Computed values

According to GGA-PBEsol, Nb₄Ir₄Ga₂BiSb (I4̄) (remark: without LO-TO splitting) has a top zone-centre optical mode of 254 1/cm. At the r2SCAN+D3(BJ)-ATM level, Cs2SnBrI3 (Immm) shows a min. optical phonon freq. at Γ (imag. as negative) of 21.04 1/cm. According to r2SCAN+rVV10+SOC, niobium tetrafluoride (I4/mmm) (-1% strain applied along the [100] axis) has a V/N of 13 Å³ per atom. According to r2SCAN-L, Ta₃Nb (Cmcm) (remark: doubtful: it includes the strain energy of another functional's geometry) has a ΔEf of 0.0 eV per atom. At the GGA-PBEsol level, Rb₂TaSBr₅ (I4mm) (remark: without LO-TO splitting) shows a top zone-centre optical mode of 466 1/cm. According to DFT-LDA, CaSn₃Se₄ (Pm3̄m) has a calculated energy gap of 0.0 eV. According to DFT-LDA, C₅Ge₂Si₃ (R3m) has a DOS within ~0.2 eV of EF of 0.231 states/eV per atom. At the r²SCAN level, MgGa₂ (R32) shows a ρ of 4.901 g cm⁻³, a ⟨dNN⟩ of 2.906 Å, an a of 5.231 Å, a lattice parameter c of 14.05 Å and an avg. NN distance at the Ga site (12 neighbors) of 2.969 Å. At the GGA-PBEsol level, BaSrBiVO₆ (R3) shows a V/N of 15 Å³ per atom. At the HSE level, BaPb2O3 (Imma) shows a ρ of 7.125 g cm⁻³, a ⟨dNN⟩ of 2.273 Å, an a of 6.244 Å, a length of lattice vector b of 8.041 Å, a lattice parameter c of 11.13 Å and an avg. NN distance at the Pb site (3 neighbors) of 2.197 Å. At the SevenNet-0 (machine-learned potential) level, VTi₃C₂N₂ (P4/mmm) (remark: without LO-TO splitting) shows a top zone-centre optical mode of 591 1/cm. According to r2SCAN+D3(BJ)-ATM, Ba2BiNbO6 (R-3) (+2% biaxial strain in the (0001) plane, other dimensions held) has a min. optical phonon freq. at Γ (imag. as negative) of -98.60 1/cm, a mean clamped-ion dielectric constant of 5.487, a long-wavelength refractive index n∞ averaged over polarisation directions of 2.342 and an optical anisotropy Δn (ne − no) of -0.028. At the HSE level, cristobalite-type BAsO4 (I-4) shows a calculated minimum direct band gap of 7.295 eV. At the GGA-PBEsol level, YAgSeS (P3m1) (+1% biaxial strain in the (0001) plane) shows a strain-induced change in total energy of 1.549 meV/atom and a direction-averaged in-plane stress σip (positive for tension) of 1.044 GPa. According to SevenNet-l3i5 (machine-learned potential), NaGaGeO₄ (I4̄) has a ΔEf of -1.8 eV per atom. At the BEEF-vdW level, CoNi₃Si₈ (Pm3̄m) (-1.5% strain applied along the [110] axis) shows a V/N of 13 Å³ per atom.